{"formula": "anatase TiO₂", "sg": "No. 141", "case": "Y_Ti, charge +1, spin 1, about D2d symmetry, nucleus: O with 3 Ti at 1.92 to 1.99 Å, 2.68 Å from the atom with the most spin, mean of 8 alike", "xc": "r2SCAN on HSE06 geometries", "remark": "a lower, rearranged state exists; in a test radical the isotropic part was over 25% off the all-electron value", "isotropic ¹⁷O hyperfine coupling a [MHz]": -5.90, "axial ¹⁷O hyperfine coupling b (A∥ = a + 2b) [MHz]": -3.95}
{"formula": "a-InGaZnO (In:Ga:Zn = 2:1:2)", "case": "Zn atom (bonded to 5 O; to 4 O without the defect; 3.61 Å from the defect) at an O vacancy holding one H (charge -1; as H on metal; the missing O was bonded to 3 In and 1 Ga; nearest metals Ga at 1.6 Å, In at 2.2 Å, In at 2.4 Å, In at 2.5 Å and Ga at 3.4 Å)", "xc": "LAK on r2SCAN geometries", "remark": "such values missed their lab check; a learned potential made the glass; the structure isn't a minimum in HSE06; it may ionize in a larger cell; metals trap two of the electrons, and in HSE06 such forms are almost never as stable as charge +1", "quadrupole coupling C_Q of ⁶⁷Zn [MHz]": 20.9}
{"formula": "O₂ as a molecular interstitial in an amorphous oxide with cation composition Ga:Zn = 1:5", "case": "at a void-edge site hosting molecular O₂ (S = 1) at q = 0, one O coordinated to Zn at 2.38 Å and the other to no metal", "xc": "HSE06", "remark": "a learned potential made the glass; not checked against measurements, and a related check on crystals missed; one site in one model; includes a lasting rearrangement of the glass", "transition level below conduction band (0/-2) [eV]": 0.97, "transition level below conduction band (-1/-2) [eV]": 0.70}
{"formula": "neutral loss of OH on electron ionization of gaseous HfF(OH)₃ (products: HfF(OH)₂⁺ + OH + 2 e⁻)", "xc": "ωB97M-V//ωB97X-D3(BJ)", "remark": "not checked against measurements", "thermochemical threshold energy at 0 K [eV]": 12.58}